We ran SOGGA11 on vanadium substituting for W (7-fold site) in W2MoO8 in Amm2 (site fraction 1/6) and found that its energy of substitution is -0.42 eV.

We ran DFT-r2SCAN on Sb_Ge (site 2 of 3) in Nb3Ti3Ge4 in C2 (site fraction 1/12) and found that its energy of substitution is 1.30 eV.

When Te_S (site 2 of 2) in Cd5OS4 in I-4m2 (site fraction 1/12) is calculated with DFT-HSE06, the energy of substitution is 0.79 eV.

We ran r2SCAN+D3(BJ) on Cd_Ga (site 2 of 3) in Ga3In5P5Sb3 in P1 (site fraction 1/6) (remark: doubtful) and found that its energy of substitution is 1.02 eV.

When Ni_Ag in chalcopyrite AlAgTe2 (site fraction 1/8) is calculated with DFT-PBEsol, the energy of substitution is 0.83 eV.

We ran MACE-MPA-0 (machine-learned potential) on Ge_Ti in MoSi2-type PdTi2 (site fraction 1/18) and found that its energy of substitution is -0.38 eV.

We ran DFT-PBEsol on Ge substituting for As (site 2 of 2) in In7P2As2Sb3 in Cm (1 in 6) and found that its energy of substitution is 0.94 eV.

We ran DFT-PBEsol on Mo_Al (next to 6 Al and 6 Co) in Al5Co2 in P63/mmc (site fraction 1/20) and found that its energy of substitution is 1.55 eV.

When Li substituting for Ga in Au5AgGa in P4/mmm (1 in 4) is calculated with DFT-HSE06 (remark: doubtful: it includes the strain energy of another functional's geometry), the energy of substitution is -0.12 eV.

We ran r2SCAN+D3(BJ)-ATM on Hf_Sc in ScNaP2S6 in Fdd2 (site fraction 1/4) and found that its energy of substitution is 1.93 eV.

When Sc_Pt (4-fold site) in Pt2Si in P31m (site fraction 1/18) is calculated with PET-OMat-S (machine-learned potential), the energy of substitution is -0.18 eV.

When Cl_Se in ScYSe2 in R-3m (site fraction 1/14) is calculated with DFT-r2SCAN (remark: doubtful), the energy of substitution is 1.09 eV.

When Sn substituting for Ga in YPd8Ga4 in C2/m (1 in 8) is calculated with DFT-HSE06, the energy of substitution is 0.65 eV.

When Ta_Zr (site 2 of 2) in Zr3Y4O12 in P-1 (site fraction 1/6) is calculated with optB88-vdW (remark: doubtful: it includes the strain energy of another functional's geometry), the energy of substitution is 3.16 eV.

We ran DFT-HSE06 on Ni substituting for Ir (next to 10 Ir and 2 Mo) in MoIr7 in Fm-3m (1 in 28) and found that its energy of substitution is 0.76 eV.

When Cu_Ag (9-fold site) in Al6Ag4Ca in P-6m2 (site fraction 1/12) is calculated with DFT-HSE06 (remark: doubtful: it includes the strain energy of another functional's geometry), the energy of substitution is -0.62 eV.